First-principles data

- SrN2H6Te (C2/c, no. 15): r²SCAN+rVV10 B0 19 GPa
- Cr3V3C (Fd-3m, no. 227): DFT (r2SCAN) B0 258 GPa